Simulation summary

According to r²SCAN, Ti₃Mo₄ (I4/mmm) (+0.8% biaxial strain parallel to (001)) has a computed band gap of 0.0 eV. According to HSE06, MgTa₂S₄ (Imm2) (at p = 4 GPa) has a maximum first-shell Mg–neighbour separation r_max of 2.569 Å and a (V − V_0)/V_0 of -3.570 %.